DFT results

Formula; System; Functional; Remark; Spacing between the facing atomic planes of layers 1 and 2 (from the bottom) [Å]; Spacing between the facing atomic planes of layers 2 and 3 (from the bottom) [Å]; Spacing between the facing atomic planes of layers 3 and 4 (from the bottom) [Å]; Spacing between the facing atomic planes of layers 4 and 5 (from the bottom) [Å]
5-layer stack of BN in Ab Ca Ac Ca Ab stacking; registry given bottom first, anions in caps; rev-vdW-DF2; not checked against measurements; 3.269; 3.271; 3.271; 3.269